Calculated properties

## CaMgAgIn [F-43m]
r2SCAN results
elastic constant (C11): 59.3 GPa
elastic constant (C12): 42.1 GPa
elastic constant (C44): 25.4 GPa

## HfTi5Fe6 [Cmmm, #65]
r2SCAN results
elastic constant (C11): 341 GPa
elastic constant (C12): 162 GPa
elastic constant (C13): 97.7 GPa
elastic constant (C22): 342 GPa
elastic constant (C23): 96.3 GPa
elastic constant (C33): 409 GPa